First-principles data

rev-vdW-DF2 run on dissociation of adsorbed MoO2I2 into adsorbed MoO2I and I on O-precovered Mo(110) (10.7 O atoms per nm²), lateral cell area: 1.12 nm² (remark: this method missed its lab check on clean surfaces' barriers; the layer has a lower arrangement that the search missed; the barrier may be far too high, as the path may not begin at the reactant's lowest pose; the layer rearranges into a higher form than its reference, and a lower one may exist; no saddle was found on the path) finished: top of the proposed energy profile, with the gas-phase reactant as the zero of energy = -2.96 eV, E_max(covered) − E_max(clean) along the proposed path, each referenced to the gas = 2.97 eV
r²SCAN+rVV10//rev-vdW-DF2 run on the reaction SiH3N(C(CH3)(NCH3))(CH3)* → SiH2N(C(CH3)(NCH3))(CH3)* + H* on Ru(0001) (remark: the same calculation in rev-vdW-DF2 missed its lab check; it probably has a faster way to split; no saddle, as the path falls straight to the products; a reactant or product has no intact minimum) finished: top of the proposed energy profile, with the gas-phase reactant as the zero of energy = -4.00 eV